Simulation summary

At the PBEsol level, cubic SrSnO3 (Pm-3m) shows a calculated band gap of 1.3 eV. As measured, SrSnO3 (Pnma) has an optical gap of 3.88 eV (298 K, direct allowed transition, undoped, UV-visible absorption).
At the LDA level, hafnium titanate (P-4m2, No. 115) shows a calculated smallest direct gap of 2.341 eV.
According to PBEsol, rock-salt scandium nitride (Fm-3m, No. 225) (-3.6% uniaxial strain along [110], other dimensions held) has a mean distance to the nearest neighbour of 2.193 Å, a shortest distance from Sc to its first shell of neighbours of 2.193 Å and a longest distance from Sc to its first shell of neighbours of 2.233 Å.
At the optB88-vdW level, YAlGa2N4 (R3m, No. 160) shows an electron effective mass of 0.33 electron masses.
According to PET-OMAD-S (machine-learned potential), Hf2Zr2Ti3N7 (R3m, No. 160) (+1.5% biaxial strain in the (0001) plane, other dimensions held) has an energy relative to the unstrained cell of 7.991 meV/atom and a mean in-plane stress, positive in tension of 7.835 GPa.
According to PBE, Pr3Fe3Zn8Ga (Pm-3m, No. 221) has a formation energy of -0.1 eV per atom.
According to RPBE, PtNiSi (Pm, No. 6) has a formation energy of -0.6 eV per atom.
At the PBE level, RbTlBi2O4 (C2, No. 5) (+1% uniaxial strain along [100]) shows a volume of 24 Å³ per atom.
At the r2SCAN level, TaGe (R-3m, No. 166) (remark: doubtful: it includes the strain energy of another functional's geometry) shows a formation energy of 0.6 eV per atom.
At the PBEsol level, CSi7 (R3, No. 146) (+0.8% biaxial strain in the (0001) plane) shows a density of states within about 0.2 eV of the Fermi level of 0.142 states/eV per atom, an energy relative to the unstrained cell of 1.266 meV/atom and a mean in-plane stress, positive in tension of 1.670 GPa.
According to PBEsol, CaTaNbO6 (F-43m, No. 216) has a lattice constant a of 7.846 Å, a density of 5.637 g/cm³ and a mean distance to the nearest neighbour of 2.051 Å.
At the PBE level, Y2FeAlO6 (Fm-3m) (on the lattice of La2FeAlO6) shows a mean distance to the nearest neighbour of 2.052 Å and a mean distance from the Y site to its 12 nearest neighbours of 2.722 Å.
According to HSE06@PBE, a nanosheet of In4Se3S (remark: doubtful) has an electron affinity of 4.2 eV.
At the PBE level, SrCaRu2O6 (P4/mmm, No. 123) shows a density of 5.755 g/cm³, a mean distance to the nearest neighbour of 2.133 Å, a lattice constant a of 5.584 Å, a lattice constant c of 3.941 Å and a mean distance from the Ru site to its 6 nearest neighbours of 1.973 Å.
According to LAK, BaCaTi2O6 (P4/mmm, No. 123) has an electron effective mass of 0.65 electron masses.
According to PBEsol, YScIn2N4 (R-3m) has an elastic constant C13 of 98.19 GPa, an elastic constant C33 of 328.1 GPa, an elastic constant C44 of 76.53 GPa, a Poisson's ratio (Hill average) of 0.277, a longitudinal speed of sound in a polycrystal of 6.715 km/s and a transverse speed of sound in a polycrystal of 3.732 km/s.
According to HSE06@PBE, SnZn3O4 (Cm, No. 8) has a calculated band gap of 1.5 eV.
According to PET-OMat-S (machine-learned potential), ScAlN2 (R-3m, No. 166) (remark: without LO-TO splitting) has a highest zone-center phonon of 721 cm⁻¹.
At the SevenNet-0+D3(BJ) (machine-learned potential) level, TiHf2SiO8 (Pm, No. 6) shows a formation energy of -3.2 eV per atom.
According to PBEsol+D3(BJ), MgZn4O5 (C2/m) has a calculated band gap of 1.3 eV. In experiments on Zn0.8Mg0.2O (alloy, wurtzite, P63mc), the optical gap is 3.75 eV (film, 300 K, nominal composition, Mg fraction 0.1725 by EDX, Tauc plot of absorption).
According to SevenNet-l3i5 (machine-learned potential), TiNbAs2Cl2 (P2/m, No. 10) has an elastic Debye temperature of 187.8 K.
At the r2SCAN level, B2NP (P3m1, No. 156) (+1% uniaxial strain along [0001]) shows an energy relative to the unstrained cell of 1.741 meV/atom and a uniaxial stress, positive in tension of 6.489 GPa.
At the PBEsol level, HgPbSe2 (P4/mmm) shows a density of states within about 0.2 eV of the Fermi level of 0.269 states/eV per atom, a mean Fermi velocity of 6.717 10⁵ m/s, a shear modulus (Hill average) of 21.67 GPa, a Young's modulus (Hill average) of 57.89 GPa, an elastic constant C11 of 86.27 GPa and an elastic constant C12 of 56.82 GPa.
According to PET-MAD-S 1.6 (machine-learned potential), Li2Co3TaO8 (R-3m) has a volume of 10 Å³ per atom.
At the r2SCANh level, Ga3AlAs4 (P1, No. 1) (Cm order with 42% unlike pairs) shows a calculated band gap of 1.6 eV. Experimentally, Ga0.75Al0.25As (alloy, F-43m) has a band gap of 1.81 eV (film, 300 K, direct, reflectivity).
At the PBE0@PBE level, a nanosheet of Bi2InSbSe6 (remark: doubtful) shows an ionization energy of 6.4 eV.
At the r2SCAN level, TiCo2Al (P4/mmm, No. 123) shows a bulk modulus of 177 GPa.
According to PBE+D3(BJ), InS (C2/m) (+3% biaxial strain in the (010) plane, other dimensions held) has a lowest optical phonon at the zone centre (negative if imaginary) of 59.29 cm⁻¹.
At the PBE level, BaCuRuAs2 (I-4m2, No. 119) shows a volume of 22 Å³ per atom.
At the LDA level, Mg2AgCd (Fm-3m, No. 225) shows a volume of 18 Å³ per atom.
According to r2SCAN, hcp aluminum (P63/mmc, No. 194) has a density of states within about 0.2 eV of the Fermi level of 0.383 states/eV per atom and a mean Fermi velocity of 15.27 10⁵ m/s.
At the PBE level, Hf3CN2 (P-3m1) (+0.8% biaxial strain in the (0001) plane) shows a volume of 12 Å³ per atom.